Simulation summary

centrosymmetric orthorhombic (Pbcn) Hf0.75Zr0.25O2 with Ti dopants on 3.12% of the metal sites, relaxed lattice parameters and positions (zero stress), one Hf23Zr8TiO64 SQS, no configurational averaging; r2SCAN+rVV10; average effective coordination number of O: 2.9; average bond distance of O to its bonded neighbors: 2.079 Å
gas-phase addition of HBr to WOCl4 to form W(OH)BrCl4; transition-state theory with Eckart tunneling on PW6B95-D3(BJ)//ωB97X-D3(BJ) (remark: not checked against measurements; may be far slower at low pressure); decadic logarithm of the reaction rate constant in cm³ per molecule per second at 100 °C in the high-pressure limit: -24.7; decadic logarithm of the reaction rate constant in cm³ per molecule per second at 200 °C in the high-pressure limit: -22.4; decadic logarithm of the reaction rate constant in cm³ per molecule per second at 300 °C in the high-pressure limit: -20.8; decadic logarithm of the reaction rate constant in cm³ per molecule per second at 400 °C in the high-pressure limit: -19.7
F-covered monoclinic HfO2(-111), 18.3 F atoms/nm², reaction Hf* + 4 F* + 2 Hacnac(g) → Hf vacancy + HfF2(acnac)2(g) + 2 HF(g) (acnac = 4-iminopent-2-en-2-olate) at a top Hf atom (originally bonded to 6 F; already out on the surface, 6.3 Å from its lattice site), rebuilt surface structure, A_cell = 1.31 nm²; r2SCAN+rVV10 (remark: this method missed its lab check on which materials etch; the surface has many rebuilt forms, and lower ones may exist; the surface is metastable, as it has a lower form); energy change of the overall reaction per etched atom: 2.34 eV
non-crystalline In–Ga–Zn oxide with [In]:[Ga]:[Zn] = 2:1:3, O atom (bonded to 1 In and 3 Zn; 3.52 Å from the defect) at interstitial H (charge +1; as a hydroxyl; nearest metals In at 2.7 Å, In at 2.8 Å, Zn at 2.8 Å, Zn at 2.8 Å and Ga at 3.1 Å); DFT (r2SCAN) (remark: not checked against measurements; a learned potential made the glass; includes a lasting rearrangement of the glass; without the cell's charged background, about 0.2 eV higher per unit of positive charge; with the core hole its sign may differ); initial-state contribution to the O 1s binding energy shift from the average over O atoms in the defect-free film: -0.05 eV; O 1s binding energy shift without final-state effects, relative to the same atom in the absence of the defect: 0.02 eV